* Cu3Au-type Pt$_3$In, Sb$_\text{Pt}$ center, site fraction 1/24: OFR2 (remark: doubtful: it includes the strain energy of another functional's geometry) substitution energy 0.01 eV
* CuPbF$_6$ (P$\bar{1}$), V$_\text{Pb}^{×}$ center, 32-atom supercell: PBEsol computed largest E$_g$ near the Fermi energy 0.504 eV, computed E$_{LUMO}$ − E$_{HOMO}$ 0.000 eV
* Sc$_3$RhCo$_2$ (P4/mmm): PBEsol Debye temperature from elastic constants 415.3 K
* In$_2$Ga$_2$N$_3$As (R3m), Pb$_\text{In}$ center (4-fold site), site fraction 1/8: r²SCAN+SOC density of states N(E) averaged over approximately E$_F$ ± 0.4 eV 0.115 states/eV per atom
* Hf$_6$Zr$_2$Mn (P$\bar{6}$2m): r2SCAN unit cell dimension a 8.262 Å, c-axis length 3.241 Å
* LaNi$_2$Al$_5$ (Immm), Mn$_\text{Ni}$ center, site fraction 1/8: MACE-MPA-0 (machine-learned potential) substitution energy 1.41 eV
* BaCaSnAs$_2$ (Cmc2$_1$): HSE06 unit cell dimension a 4.125 Å, b-axis length 17.89 Å, c-axis length 8.246 Å, D$_{calc}$ 4.866 g cm⁻³, mean distance to the closest neighbouring atom 2.889 Å, average distance from As to its 3 nearest neighbors 2.848 Å
* ZrTiAg(1 0 0) (I4mm), film thickness 9.3 Å: r2SCAN WF 3.40 eV
* SiTe (P$\bar{3}$m1), nanosheet, layer count 1: MS-PBEl density of states N(E) averaged over approximately E$_F$ ± 0.2 eV 0.129 states/eV per atom
* AuCu7Sn8 (P2/m), In substituting for Sn (site 3 of 3), 1 in 16: PBEsol+D3(BJ) density of states N(E) averaged over approximately E$_F$ ± 0.4 eV 0.330 states/eV per atom
* Ca$_3$YNi$_8$ (Cm), Y$_\text{Ca}^{×}$ center (next to 3 Ca, 12 Ni and 1 Y), 36-atom supercell: LDA density of states N(E) averaged over approximately E$_F$ ± 0.4 eV 0.844 states/eV per atom
* Ti$_4$Nb$_4$Rh (I4/mmm), vanadium dopant on a Nb site, site fraction 1/12: SOGGA density of states N(E) averaged over approximately E$_F$ ± 0.4 eV 1.370 states/eV per atom
* Nb$_4$Ru (P$\bar{1}$), V$_\text{Nb}^{×}$ center (next to 12 Nb and 2 Ru), in the ruthenium-rich limit, using a cell of 35 atoms: optB88-vdW (remark: doubtful: it includes the strain energy of another functional's geometry) defect formation energy 2.74 eV
* NiAgZn$_4$(1 0 0) (C2/m), film thickness 12.9 Å: PBEsol density of states N(E) averaged over approximately E$_F$ ± 0.2 eV 0.312 states/eV per atom
* TaW$_5$Mo$_2$ (Pbam): HSE06 density of states N(E) averaged over approximately E$_F$ ± 0.4 eV 0.335 states/eV per atom
* Au$_2$CuPbTe$_4$ (Fmm2): HSEsol V/N 29.9 Å3/atom
* TaMnTe$_2$ (P2$_1$/c): rVV10 bulk modulus K 50 GPa
* ZnInGeAs$_3$ (Cm): HSE06 (remark: doubtful) computed E$_g$ (direct) 0.250 eV
* Ti$_2$Sn(0 0 1) (I4/mmm), film thickness 9.0 Å: BEEF-vdW surface energy γ 2.66 J m⁻²
* MgPdO3 (R-3): HSE06 average electron effective mass 1.67 mₑ
* Ti$_4$MnSe$_8$ (F$\bar{4}$3m): PET-OMat-S (machine-learned potential) V/N 22.8 Å3/atom
* KCuTe (P$\bar{6}$m2): LDA computed E$_g$ (direct) 0.573 eV
* In4P3As (Pm), neutral P vacancy (site 1 of 6), 32-atom cell, from the pure elements: PBEsol defect formation energy 2.32 eV
* Pd$_2$Al(1 0 0) (Pnma), film thickness 8.1 Å: r2SCAN WF 4.29 eV